Simulation summary

| Formula | Symmetry | Case | Functional | Result |
|---|---|---|---|---|
| Fe2P-type BaCl2 | - | uniaxial strain ∥ [0001]: -3% | DFT-PBEsol | elastic strain energy 3.364 meV/atom; stress along the uniaxial loading direction (positive for tension) -1.196 GPa |
| alpha-Ga2O3 | R-3c | biaxially strained by +2% in the (0001) plane | DFT-PBEsol | elastic strain energy 10.42 meV/atom; avg. in-plane stress (+ = tension) 8.678 GPa |